Calculated properties

the gas-phase reaction Al(N(CH3)2)(C2H5)2 → Al(N(CH3)2)(C2H5)(CH2) + CH3 was studied in a collision-limit estimate on ωB97M-V//PBE0-D3(BJ) with Lindemann falloff (remark: not checked against measurements), where its log10(k_max / s⁻¹) at 300 °C in 100 Pa N2, with k_max an upper bound on the rate constant equals -12.5. the gas-phase reaction MoOF4 → MoOF3 + F was studied in a collision-limit estimate on ωB97M-V//PBE0-D3(BJ) with Lindemann falloff (remark: not checked against measurements), where its log10(k_max / s⁻¹) at 300 °C in 100 Pa N2, with k_max an upper bound on the rate constant equals -19.4. the gas-phase reaction Al(CH3CH(CH2)CH3)2(hfac) → Al(CH3CH(CH2)CH3)(CH3CHCH2)(hfac) + CH3 (hfac: hexafluoroacetylacetonate) was studied in a collision-limit estimate on ωB97M-V//PBE0-D3(BJ) with Lindemann falloff (remark: not checked against measurements), where its log10(k_max / s⁻¹) at 300 °C in 100 Pa N2, with k_max an upper bound on the rate constant equals -4.8. Within a collision-limit estimate on CCSD(T)//PBE0-D3(BJ) with Lindemann falloff, the gas-phase reaction Al(CH3CH(CH3)O)I2 → AlI2 + CH3CH(CH3)O (remark: not checked against measurements) is found to have a log10(k_max / s⁻¹) at 300 °C in 100 Pa N2, with k_max an upper bound on the rate constant of -23.7.